Computed values

formula & system & method & remark & isotropic hyperfine parameter a for ²⁷Al [MHz] & ²⁷Al dipolar hyperfine coupling b (A_∥ = a_iso + 2b) [MHz] \\
\hline
alpha-alumina & Cl atom occupying an O lattice site complexed with a vacancy on the O sublattice, charge 0, spin 1/2, about C1 symmetry, nucleus: Al with 5 O at 1.86 to 2.05 Å, 2.43 Å from the atom with the most spin & DFT-HSE06 & the isotropic part lacks core polarization & 539 & 22.4 \\